{"formula": "Si(001)-(2×1):H surface (termination intact outside the sites involved)", "case": "band of the symmetric Si-Cl stretch of Cl bonded to Si (mixed with the symmetric Ge-Si stretch of Si bonded to two Cl and two Ge; one mode per cell) at the reacting site after the step SiCl2(g) → SiCl2* (at the two atoms of one dimer (bare Ge and bare Ge)), 2.4 nm² surface cell", "xc": "DFT-PBEsol", "remark": "the product may have lower forms", "harmonic frequency [cm^-1]": 542}
{"formula": "P21/c Hf₀.₅Zr₀.₅O₂ with 6.25% of the cations replaced by La, charge-balanced by O vacancies at 1.56% site concentration", "case": "lattice-matched to the polar phase's (001) plane under +2% biaxial strain, own minimum-energy orientation, cation disorder from a single Hf₁₅Zr₁₅La₂O₆₃ SQS", "xc": "HSE06 on r²SCAN+rVV10 geometries", "remark": "not checked against measurements", "highest occupied level relative to that of the polar Pca2_1 film, aligned at the anions [eV]": 0.07, "conduction-band-minimum shift from the polar Pca21 film's value, anion-aligned [eV]": 0.13}
{"formula": "hydroxylated (1̄11) face of monoclinic-phase HfO₂ bearing 2.3 terminal and 2.3 bridging OH groups per square nanometer", "case": "surface Hf atom (bonded to 6 O and H; 1.6 Å below the adsorbate-free surface's top heavy atom) beside intact adsorbed SiHMe3, areal coverage of 0.76 per square nanometer", "xc": "r²SCAN ΔSCF on r²SCAN+rVV10 geometries", "remark": "its lab check passed, but had no case like this; less sure for a transition metal in a compound", "Hf 4f7/2 BE shift from the substrate signal [eV]": 0.19, "initial-state Hf 4f7/2 chemical shift referenced to the substrate signal [eV]": 0.14, "relaxation contribution to the Hf 4f7/2 chemical shift with respect to the substrate peak [eV]": 0.05}
{"formula": "peroxide-type STH defect (q = +2) in a-InGaZnO (In/Ga/Zn = 1/3/2)", "case": "within a few Å of an O site at E_V, initially d(O–Zn) = 1.90, 1.91 Å and d(O–In) = 2.06 Å", "xc": "HSE06 (relaxed in HSE06)", "remark": "a learned potential made the glass; not checked against measurements, and a related check on crystals missed; one site in one model", "effective U parameter (correlation energy) [eV]": -0.47}
{"formula": "atomic O adsorbed on Mo(321) precovered with 16.2 Si per nm²", "case": "1.11 nm² cell", "xc": "rev-vdW-DF2", "net QTAIM charge on the adsorbate [e]": -1.63, "ΔΦ_ads [eV]": 0.08, "highest harmonic vibrational frequency of the adsorbate [cm^-1]": 597}
{"formula": "hydroxylated MgO(111), with 13.1 bridging OH per nm²", "case": "band of the O-H stretch of weakly hydrogen-bonded OH bonded to three Mg (3 modes per cell) at the reacting site after the step O-H* + HfCl4 → O-HfCl3* + HCl, 0.9 nm² surface cell", "xc": "r²SCAN+rVV10", "remark": "such values missed their lab check in r2SCAN+rVV10; the product may have lower forms; rough for a hydrogen-bonded group", "anharmonic frequency (Morse estimate) [cm^-1]": 3506}
{"formula": "La in place of Hf paired with a vacancy of O at the 180° domain wall on (010) in polar orthorhombic (Pca21) HfO2", "case": "with the tetragonal pattern reversed and the polar layers in register, which is locally Pbca, charge +1, defect at (0, 0, 0) and (-0.25, -0.25, 0.25) of the non-polar parent's cell, 3-fold O site, one defect per 53 Å² of wall", "xc": "LDA on r²SCAN+rVV10 geometries", "remark": "not checked against measurements; uncorrected for its images' field, which can attract the wall", "energy of attraction between the defect and the domain wall (negative if they repel) [eV]": -0.012, "magnitude of the defect energy difference between the two domains [eV]": 0.000}
{"formula": "amorphous mixed oxide of indium, gallium and zinc in the atomic proportions 1:4:1", "case": "hydroxyl's O at interstitial H (charge +1)", "xc": "DFT-r2SCAN", "remark": "such values missed their lab check; a learned potential made the glass; some sites include a lasting rearrangement of the glass", "unsigned ¹⁷O QCC (C_Q), avg. of 8 sites [MHz]": 6.17, "¹⁷O NMR quadrupolar coupling magnitude abs(C_Q), lowest of 8 sites [MHz]": 4.07, "largest absolute ¹⁷O NQCC (C_Q) of 8 oxygen sites [MHz]": 7.33, "¹⁷O C_Q magnitude std. dev. (1σ, 8 sites) [MHz]": 1.05}
{"formula": "a single Ru adatom on Cu(100) with Ni in a quarter of its top layer", "xc": "r²SCAN+rVV10", "remark": "not checked against measurements; the added element's arrangement is assumed", "hopping diffusion barrier E_hop along the lowest-barrier direction [eV]": 1.176, "energy barrier for the exchange mechanism with a surface atom [eV]": 0.863}
{"formula": "added Ru atom in organosilicate glass (SiCOH), methyl-to-silicon ratio 2:3", "case": "in charge state +1, mean value across supercells", "xc": "HSE06 on r²SCAN geometries", "remark": "not checked against measurements; the glass is a bond-switching model", "migration energy barrier to a distance of 10 Å, referenced to the lowest site [eV]": 0.61}
{"formula": "a 2-atom Rh cluster on α-cristobalite SiO2(101) with 2.4 OSiMe3 and 2.4 OH per nm²", "case": "lowest form found, unreacted with the surface", "xc": "DFT-PBEsol", "remark": "the same calculation in r2SCAN+rVV10 missed its lab check; may include a change of the surface itself; an atom lies within the surface; rests on an intact structure that is metastable against reacting with the surface; a cluster changed between flat and heaped in this method; the flat form isn't level", "E_f/atom, referenced to the bulk metal [eV]": 3.48, "binding energy per atom relative to free atoms (positive = bound) [eV]": 3.19}
{"formula": "conversion of [SiO₂(OH)₂]²⁻ and H₄SiO₄ to [SiO(H₂SiO₄)(OH)₂]²⁻ and H₂O in the aqueous phase", "case": "ligand, in any protonation state: silicate", "xc": "DLPNO-CCSD(T)/CBS//B3LYP-D4 plus ωB97M-V/SMD solvation with no outer waters", "remark": "not checked against measurements, and ωB97M-V/SMD's mean absolute error on binding constants is 8.1 log units", "decimal logarithm of the equilibrium constant K at 25 °C": 10.4}
{"formula": "monoclinic (P21/c) Hf0.5Zr0.5O2 with Nb on 12.5% of the cation sites and N on 6.25% of the anion sites", "case": "stress-free, one quasi-random Hf14Zr14Nb4O60N4 cell", "xc": "r²SCAN+rVV10", "average QTAIM atomic charge of Nb [e]": 2.76, "average QTAIM atomic charge of Hf [e]": 2.71, "average QTAIM atomic charge of Zr [e]": 2.67, "average QTAIM atomic charge of O [e]": -1.33, "average QTAIM atomic charge of N [e]": -1.57}
{"formula": "AlN", "case": "titanium-for-aluminum substitution (TiAl), +1 charge state, 1 × 10²⁰ defects per cm³, excluding scattering by free carriers, isotropic average", "xc": "HSE06 (partly with r²SCAN force constants) + T-matrix and Boltzmann transport", "remark": "the same calculation in r2SCAN missed its lab check on dopants that give free carriers; the defect's scattering is probably a little low", "lattice thermal conductivity at 300 K with defect scattering from force-constant changes only [W m-1 K-1]": 289}
{"formula": "gaseous ZrF4(CO)", "case": "name: carbonyltetrafluorozirconium", "xc": "B2GP-PLYP-D3(BJ)//ωB97X-D3(BJ)", "remark": "not checked against measurements; DFT may falsely share the charge between the ion's pieces", "adiabatic IE to a weakly bound cationic complex of fragments [eV]": 12.23}
{"formula": "gas-phase reaction TiCl3(NH2) → TiCl3 + NH2", "xc": "a collision-limit estimate on CCSD(T)//PBE0-D3(BJ)", "remark": "not checked against measurements", "log10 of the upper-bound first-order rate constant (s⁻¹) in the high-pressure limit at 200 °C": -19.6, "log10 of the upper-bound first-order rate constant (s⁻¹) in the high-pressure limit at 300 °C": -13.2, "log10 of the upper-bound first-order rate constant (s⁻¹) in the high-pressure limit at 400 °C": -8.7}